Computed values

DFT-PBEsol run on w-AlN:Y with Y at 33.3% of cation sites, (0001) epitaxial film, 0% biaxial strain, alloy modeled by one Al32Y16N48 SQS (remark: the same calculation in r2SCAN+rVV10 missed its lab check) finished: electromechanical coupling kt² = 15.7 %
RPBE run on Cu at the coincidence interface of Rh(111) with Si-terminated 3C-SiC(111), one solute atom per 0.75 nm², matched at 4:3 surface cells, rotated by 30°, SiC strained by 0.7% and 0.7% (remark: not checked against measurements; an idealized interface, with no sites tried inside the SiC) finished: segregation energy from a substitutional site in bulk Rh (negative if bound) (most stable site) = -0.22 eV
transition-state theory on rev-vdW-DF2//r²SCAN+rVV10 run on hydroxylated monoclinic ZrO2(-111), with 4.5 bridging OH per nm², reaction MoCl5 → MoCl4* + Cl* at a full inhibitor layer of bis(dimethylamino)dimethylsilane (bound by SiMe2(NMe2)2 + H* → SiC4H12N* + C2H7N; 2.3 per nm²), 1.33 nm² cell, gas at 10 Pa (remark: not checked against measurements; from a constrained structure, not a true saddle; the reference layer relaxed to a lower form; with estimated vibrations) finished: log10 of the rate constant of the reaction from the adsorbed state in s⁻¹ (400 °C) = -17.1
RPBE on r²SCAN+rVV10 geometries run on tetragonal-phase (P4mm) PbTiO3(001) with SrO-terminated SrRuO3(001) top and bottom contacts shorted together, 17 cation planes with TiO2 outermost, SrRuO3 (Pm-3m perovskite) strained to the film's in-plane cell, sharp-interface monodomain model (remark: the same calculation in r2SCAN+rVV10 missed its lab check; sensitive to spin; carriers spilled into the film in r2SCAN+rVV10, so barriers and fields reflect a pinned band edge, not the interface; includes any change in the interface's bonding) finished: change in the electron barrier on polarization switching (pointing away from the electrode minus toward it) = 1.31 eV
LAK on r²SCAN geometries run on amorphous In-Ga-Zn-O (In:Ga:Zn = 5:1:3), Zn atom (bonded to 4 O; to 5 O without the defect; 3.63 Å from the defect) at interstitial H (charge -1; as a hydroxyl; nearest metals Zn at 2.6 Å, In at 2.6 Å, Zn at 3.0 Å, In at 3.0 Å and In at 3.2 Å) (remark: such values missed their lab check; a learned potential made the glass; it may ionize in a larger cell; metals trap two of the electrons, and in HSE06 such forms are almost never as stable as charge +1; includes a lasting rearrangement of the glass) finished: quadrupole coupling C_Q of ⁶⁷Zn = 29.3 MHz
PBEsol + Boltzmann transport with a constant mean free path run on GaAu in Pnma, structure optimized with r2SCAN, axes chosen so that c > a > b (remark: the same calculation in r2SCAN missed its lab check; so anisotropic that a polycrystal's value can lie far from the mean) finished: ordinary weak-field Hall coefficient at 295 K (negative if electron-like) (field along a) = 0.665 ×10⁻¹⁰ m³/C, ordinary weak-field Hall coefficient at 295 K (negative if electron-like) (field along b) = -0.585 ×10⁻¹⁰ m³/C, ordinary weak-field Hall coefficient at 295 K (negative if electron-like) (field along c) = -0.321 ×10⁻¹⁰ m³/C, ordinary weak-field Hall coefficient at 295 K (negative if electron-like) (averaged over directions) = -0.081 ×10⁻¹⁰ m³/C
PBEsol (partly with r²SCAN force constants) + T-matrix and Boltzmann transport run on wurtzite GaN in P6_3mc, Ni_i, charge state +2, 2 unpaired electrons, free-carrier scattering neglected, directionally averaged (remark: the same calculation in r2SCAN missed its lab check on dopants that give free carriers; the defect's scattering is probably a little low; leaves out scattering by the defect's spin or reorientation) finished: lattice thermal conductivity at 300 K (1e17 defects/cm³) = 224 W/(m K), lattice thermal conductivity at 300 K (1e18 defects/cm³) = 220 W/(m K), lattice thermal conductivity at 300 K (1e19 defects/cm³) = 189 W/(m K), lattice thermal conductivity at 300 K (1e20 defects/cm³) = 105 W/(m K), lattice thermal conductivity at 300 K (1e21 defects/cm³) = 42.4 W/(m K)
r²SCAN ΔSCF on r²SCAN+rVV10 geometries run on (0001) face of beta-Si3N4 bearing 6.0 NH2 and 6.0 NH species per square nanometre, O atom (in O2; bonded to O, and to Si of the surface; accepting an H bond from N) of reacted O3 (split into O2 (on Si) and H2NO (with NH2 from the slab, with no bond to the surface)), at a coverage of 0.67/nm² (remark: its lab check passed, but had no case like this; other products may be lower; less sure, as electrons probably drifted into a level that the hole pulls down) finished: core-level O 1s binding energy (from the vacuum level of the adsorbate-free surface, calibrated to one measured line) = 536.70 eV
r²SCAN on r²SCAN+rVV10 geometries run on SiO2 (amorphous), one Ar atom, bottleneck of one cell, ring = 7 Si + 7 O, d(bottleneck center–nearest atom) = 2.2 Å in the unperturbed host, guest–host d_min = 2.57 Å for Ar···O (remark: not checked against measurements; a learned potential made the glass) finished: barrier to permeation (highest point of the easiest path through the glass, relative to the free gas) = 1.39 eV, barrier to diffusion (highest point of the easiest path through the glass, relative to the lowest site) = 1.40 eV
r²SCAN+rVV10 run on uncovered MgO (100) crystal face, etch step SF4(g) → F (on 1 Mg) + SF3 (on 2 Mg and 1 O) (SF4 breaking its S-F bond), simulation cell of 1.41 nm² finished: theoretical gap of the thin slab with its surface states (before the step) = 4.07 eV, theoretical gap of the thin slab with its surface states (with the products adsorbed) = 3.82 eV
RPBE + transition-state theory with r²SCAN vibrations run on YSi in Cmcm, 0.2 at.% Si-rich (remark: the same calculation in r2SCAN missed its lab check on diffusion in compounds; a lower path may exist) finished: Arrhenius activation energy at 300 °C of the net-transport (not tracer) diffusivity of Si (along c) = 1.94 eV, log10 of the net-transport (not tracer) diffusivity of Si in cm²/s at 100 °C (along c) = -31.9, log10 of the net-transport (not tracer) diffusivity of Si in cm²/s at 300 °C (along c) = -22.9, log10 of the net-transport (not tracer) diffusivity of Si in cm²/s at 400 °C (along c) = -20.3
ωB97M(2)//PBE0-D3(BJ) run on the gas-phase reaction AlH2(Me-amd) → AlH2(CH3) + CH3NCNCH3, Me-amd: N,N'-dimethylacetamidinate (remark: the same calculation in ωB97M-V missed its lab check on main-group barriers; the saddle lies below the separated products; a bond opens before this saddle, over an unknown barrier) finished: activation enthalpy at 298 K (one step) = 256.3 kJ/mol
DD-PBE0 on HSE06 geometries run on ZnGaInO4 in P2/m, N_i, Ga and Zn ordered in rows, charge +1, spin 1, about Cs symmetry, nucleus: In with 6 O at 2.10 to 2.31 Å, 2.95 Å from the atom with the most spin (remark: this charge is never the stable one) finished: quadrupole coupling eQVzz/h of ¹¹⁵In = 207 MHz, net spin on the atom (in its Voronoi cell) = 0.007 electrons
PBEsol on HSE06 geometries run on a-ZrO2-coated a-Al2O3, O vacancy (charge +2; 3.1 Å into the amorphous Al2O3 from the interface; nearest its centre are O at 1.2 Å, Al at 1.7 Å and Al at 1.9 Å) in a stack (remark: atoms' shifts narrowly missed their lab check; one small model of the interface; includes a wider rearrangement of the stack; atoms move off their sites; the defect has rebonded away from its first site) finished: initial-state Al 2p binding-energy shift caused by the defect (one atom 3.0 Å from the defect's centre) = 0.68 eV, initial-state O 1s binding-energy shift caused by the defect (one atom 3.0 Å from the defect's centre) = 0.27 eV, initial-state Al 2p binding-energy shift caused by the defect (one atom 3.4 Å from the defect's centre) = 0.21 eV, initial-state O 1s binding-energy shift caused by the defect (one atom 3.5 Å from the defect's centre, the lower in value of 2 sorts there) = 0.05 eV, initial-state O 1s binding-energy shift caused by the defect (one atom 3.5 Å from the defect's centre, the higher in value of 2 sorts there) = 1.14 eV
DFT-HSE06 run on V_O defect in amorphous In-Zn oxide, In/Zn = 5/1, mean of the values at the individual sites (remark: a learned potential made the glass; not checked against measurements) finished: lowest single-hop barrier (charge +2, the vacancy moves) = 0.56 eV
r²SCAN+rVV10 run on single Au atom on defective monolayer h-BN (free-standing, 4-atom vacancy: one B and its three first neighbours), adsorption configuration, supercell of 68 atoms excluding the adatom finished: highest filled level relative to the vacuum (on the atom's side) = -4.06 eV, lowest empty level relative to the vacuum (on the atom's side) = -2.54 eV